DFT results

HSE06 on r2SCAN geometries predicts that an O atom (bonded to 2 In, 1 Ga and 1 Zn; 3.98 Å from the defect) at an O vacancy (charge +2; the missing O was bonded to 3 In and 1 Ga; nearest metals Ga at 2.1 Å, In at 2.4 Å, In at 2.4 Å, In at 2.6 Å and In at 3.1 Å) in amorphous InGaZnO4 of low density (5.53 g/cm³) (remark: such values missed their lab check; a learned potential made the glass) has a quadrupole coupling C_Q of ¹⁷O of 2.88 MHz.